Computed values

Formula & Space group & Theory & a-axis plasma energy [eV] & Plasma energy along the c axis [eV] \\
\hline
tetragonal BaPtSn3 & I4mm, No. 107 & PBEsol with spin–orbit coupling & 4.1 & 3.5 \\